First-principles data

| formula | functional | remark | result |
|---|---|---|---|
| film of amorphous Ti0.8B0.2O1.9 on GaN | r2SCAN with hybrid band edges | a learned potential made the glass; this method failed a lab check: barrier for electrons | conduction band discontinuity (barrier for electrons) 0.844 eV |
| 1L-ZrNBr/1L-PtSSe | r2SCAN+rVV10 with HSE06 band edges | - | conduction band lineup (ZrNBr measured from PtSSe) -0.557 eV |
| Zn0.5625Cd0.0625Mg0.375S0.125Te0.875/In0.125Al0.6875Ga0.1875Sb on GaSb(110) | HSE06 + SOC | this method failed a lab check: barrier for electrons | conduction band lineup (In0.125Al0.6875Ga0.1875Sb measured from Zn0.5625Cd0.0625Mg0.375S0.125Te0.875) 0.083 eV |
| GaAs/AlAs0.375P0.625 on GaAs(001) | HSE06 + SOC | - | conduction band lineup (AlAs0.375P0.625 measured from GaAs) -0.186 eV; valence band lineup (GaAs measured from AlAs0.375P0.625) 0.778 eV; computed bandgap of GaAs 1.304 eV; computed bandgap of AlAs0.375P0.625 1.895 eV |
| tetragonal InGaP2(100) [zincblende (110)] grown on rhombohedral BaTiO3(11-20) | r2SCAN+rVV10 with HSE06 band edges | - | valence band lineup (InGaP2 measured from BaTiO3) 3.28 eV; conduction band lineup (InGaP2 measured from BaTiO3) 1.39 eV |
| NiSi2/ZnSe(110) | r²SCAN | - | specific interface energy γ_i 1.10 J/m² |
| TiSi-ended Ti5Si3(0001)/TiAl(101) interface | r2SCAN+rVV10 | - | work of separation 3.46 J/m²; interfacial work of adhesion (bounded above by 2γ of the metal) 3.46 J/m²; contact angle θ 46 deg; metal–substrate distance 2.08 Å |
| Ti5Si3/Si(110), with segregated Y | r2SCAN with HSE06 band edges | this method failed its lab check | n-type Schottky barrier 0.22 eV; p-type Schottky barrier 0.90 eV |
| cubic GaN(110) grown on cubic Y2O3(110) | r2SCAN+rVV10 | - | work of separation 1.63 J/m²; smallest cross-interface atomic separation 1.86 Å; interfacial dipole energy 2.18 eV |
| SnO2-ended BaSnO3(001)/Pt(001) interface | r2SCAN+rVV10 | - | metal–substrate distance 2.13 Å |
| cubic LuPd(100) grown on tetragonal RuIn3(001) | r2SCAN+rVV10 | this method failed a lab check: work of separation | work of separation 2.72 J/m² |
| orthorhombic SrGa2Te4(010) grown on zircon-type HfSiO4(100) | r2SCAN+rVV10 with HSE06 band edges | - | valence band lineup (SrGa2Te4 measured from HfSiO4) 3.99 eV; conduction band lineup (SrGa2Te4 measured from HfSiO4) -2.45 eV |
| film of amorphous La0.9Nb0.1O1.6 on GaN | dielectric-dependent PBE0 | a learned potential made the glass | computed forbidden gap width of the dielectric 5.096 eV |
| Hf/InP(110) | r2SCAN with HSE06 band edges | this method failed a lab check: a barrier's change between two contacts on one III–V crystal; this method failed a lab check: a barrier's change between two nitrides or other such compounds on Si or Ge | n-type Schottky barrier 0.32 eV; p-type Schottky barrier 1.02 eV |
| cubic ZrO2(110) (distorted by relaxation) grown on cubic Fe(110) | r2SCAN+rVV10 | this method missed its lab check | bulk static ε_r of the film material along the surface normal 37.8; bulk-crystal electronic permittivity of the film material in the film's out-of-plane direction 5.33 |
| LaCu2/AlN(0001) | r²SCAN | - | specific interface energy γ_i 1.42 J/m² |
| NaNbO3/Ba0.5Pb0.5TiO3 heterojunction on a (001) Ba0.5Pb0.5TiO3 substrate | a dielectric-dependent hybrid + SOC | this method failed a lab check: barrier for electrons | conduction band lineup (Ba0.5Pb0.5TiO3 measured from NaNbO3) 0.145 eV |
| orthorhombic MoO3(100) grown on trigonal HfSe2(0001) | r2SCAN+rVV10 with HSE06 band edges | - | valence band lineup (MoO3 measured from HfSe2) -2.94 eV; conduction band lineup (MoO3 measured from HfSe2) -0.73 eV |
| rutile-type GeO2(100)/Co(0001) interface | r2SCAN+rVV10 | the interface didn't stay intact | metal–substrate distance 1.24 Å |
| Ni3Fe on amorphous HfO2 | r²SCAN | a learned potential made the glass; this method failed a lab check: effective work function on HfO₂ | effective metal work function 4.283 eV |
| Im-3m Cr(100) on Fd-3m MgRh2O4(100) | r2SCAN+rVV10 | this method failed a lab check: work of separation | work of separation 5.37 J/m² |
| cubic CoSi2(111) grown on tetragonal CuAlSe2(101) | r2SCAN+rVV10 | this method failed a lab check: work of separation | work of separation 1.22 J/m² |
| cubic ThN(110)/tetragonal AgAlSe2(101) interface | r2SCAN+rVV10 with HSE06 band edges | this method failed a lab check: a barrier's change between two metals on one substrate | n-type Schottky barrier 0.56 eV; p-type Schottky barrier 1.75 eV |
| Re2P/β-Ga2O3(010) | r2SCAN with HSE06 band edges | this method failed its lab check | n-type Schottky barrier 0.45 eV; p-type Schottky barrier 3.73 eV |